Simulation summary

r2SCAN+rVV10 predicts that the reaction In (adatom) + Ga (top layer) → In (top layer) + Ga (adatom) (incorporation of an adatom) on bare GaSb(110) surface (1.58 nm² surface cell) has a Bader charge of the In atom in the top layer of 0.47 e.